DFT results

crystal & system & functional & remark & initial-state oxygen 1s core-electron binding energy minus its mean value in the film without defects [eV] & initial-state contribution to the O 1s binding energy shift, referenced to the same atom with no defect present [eV] \\
\hline
amorphous InGaZnO4 (cooled at 3 K/ps) & O atom (bonded to 1 In, 1 Ga and 2 Zn; 3.47 Å from the defect) at interstitial H (charge -1; as a hydroxyl; nearest metals Ga at 2.4 Å, Ga at 2.5 Å, Zn at 2.5 Å, Ga at 2.8 Å and In at 2.8 Å) & DFT-r2SCAN & not checked against measurements; a learned potential made the glass; the structure isn't a minimum in HSE06; metals trap two of the electrons, and in HSE06 such forms are almost never as stable as charge +1; includes a lasting rearrangement of the glass; without the cell's charged background, about 0.2 eV higher per unit of positive charge; with the core hole its sign may differ & 0.10 & -0.53 \\
non-crystalline In–Ga–Zn oxide with [In]:[Ga]:[Zn] = 2:3:1 & O atom (bonded to 1 In and 2 Ga; 3.12 Å from the defect) at an O vacancy holding one H (charge +1; as H on metal; the missing O was bonded to 1 In and 2 Ga; nearest metals Ga at 1.8 Å, In at 2.2 Å, Ga at 2.9 Å, Ga at 3.4 Å and Ga at 3.6 Å) & DFT-r2SCAN & not checked against measurements; a learned potential made the glass; includes a lasting rearrangement of the glass; without the cell's charged background, about 0.2 eV higher per unit of positive charge; with the core hole its sign may differ & -0.40 & -0.15 \\